formula; system; functional; remark; mean energy of reaction for building up this coverage from zero [eV]
initially unpassivated, dimerized silicon (100) in the buckled p(2×2) structure, after adsorbing 1.7 fluorine atoms per nm²; reaction 1/2 F2(g) → F(surface), 1.18 nm² surface cell; rev-vdW-DF2//r²SCAN+rVV10; r2SCAN+rVV10 missed its lab check on metals; -4.59